Calculated properties

crystal, system, method, remark, "Mo 3d5/2 BE (vs. EF, one-point calibration to experiment) [eV]", EB(Mo 3d5/2) − EB(substrate Mo 3d5/2) [eV]
"Mo(110), with half a layer of O in threefold hollows (2×1)", "surface Mo atom (bonded to 2 O, H and 10 Mo; 1.1 Å below the adsorbate-free surface's top heavy atom) beside reacted HBr (split into Br (on Mo) and H (on Mo)), coverage 0.89 per nm²", RPBE ΔSCF on r²SCAN+rVV10 geometries, other products may be lower, 228.28, 0.39